Calculated properties

[transition-state theory on rev-vdW-DF2//r2SCAN+rVV10 (no better than guessing on published processes)] clean (111) surface of copper in comparison with amorphous SiO2 bearing 4.1 OH per square nanometer, initial uptake of pentakis(dimethylamido)tantalum after the inhibitor acetylacetone (enol) (100 Pa; a full layer wherever it stays), 10 Pa precursor partial pressure (remark: this method missed its lab check on sticking probabilities; first steps on ideal surfaces, not a film's selectivity; one patch of a glass that a learned potential made; the slab has a lower form; this approach missed its lab check on selectivity; uptake on Cu(111) may be too high): log10 of the uptake rate on Cu(111) over that on SiO2 (150 °C) = -0.9, log10 of the uptake rate on Cu(111) over that on SiO2 (250 °C) = -1.8, log10 of the uptake rate on Cu(111) over that on SiO2 (350 °C) = -2.3